Computed values

Within HSE06+D3, CSe2 in P42/mnm is found to have a mean atomic volume of 35.7 Å³/atom.
Within r²SCAN, In2Ga5PSb6 in R3m (at 1.5 GPa) is found to have a mean atomic volume of 28.6 Å³/atom.